First-principles data

[r2SCAN+rVV10] Ta2O5 in Imma: net magnetic moment μ = 0.00 μB per atom
[rev-vdW-DF2] LiCu2P in P63/mmc: net magnetic moment μ = 0.00 μB per atom